* CaGa2O4 (Ama2): r²SCAN avg. Bader vol. (Ca) 13.2 Å3, avg. Bader vol. (Ga) 9.0 Å3, avg. Bader vol. (O) 16.1 Å3
* Al5Ti3 (Pmmm, orthorhombic): r²SCAN avg. Bader vol. (Ti) 12.7 Å3, avg. Bader vol. (Al) 17.7 Å3
* Co3SrP2 (C2/m, monoclinic): r²SCAN avg. Bader vol. (Sr) 17.9 Å3, avg. Bader vol. (Co) 11.6 Å3, avg. Bader vol. (P) 18.6 Å3
* FrTaBr6 (C2/c): r²SCAN+rVV10 avg. Bader vol. (Fr) 40.8 Å3, avg. Bader vol. (Ta) 12.1 Å3, avg. Bader vol. (Br) 35.6 Å3
* InPt3Sc4 (P4/mmm, tetragonal): r²SCAN avg. Bader vol. (Sc) 10.7 Å3, avg. Bader vol. (Pt) 27.5 Å3, avg. Bader vol. (In) 24.7 Å3
* C30H20Cd3N14S12 (P-1, triclinic): r²SCAN+rVV10 avg. Bader vol. (Cd) 16.1 Å3, avg. Bader vol. (C) 10.5 Å3, avg. Bader vol. (N) 18.3 Å3, avg. Bader vol. (H) 5.0 Å3, avg. Bader vol. (S) 28.4 Å3
* Mn6MgSr8O20 (P1, triclinic): r²SCAN+U avg. Bader vol. (Sr) 16.4 Å3, avg. Bader vol. (Mg) 5.1 Å3, avg. Bader vol. (Mn) 7.2 Å3, avg. Bader vol. (O) 13.8 Å3
* RhYGe2 (Immm, orthorhombic): r²SCAN avg. Bader vol. (Y) 15.4 Å3, avg. Bader vol. (Rh) 20.5 Å3, avg. Bader vol. (Ge) 19.7 Å3